{"compound": "germanium diselenide", "space_group": "Fdd2", "method": "r²SCAN+rVV10", "highest phonon frequency [cm-1]": 328, "highest longitudinal phonon frequency at gamma [cm-1]": 328, "mean phonon frequency [cm-1]": 160, "Debye temperature of the mean phonon frequency [K]": 306, "widest phonon gap [cm-1]": 35, "zero point energy [meV/atom]": 29.7}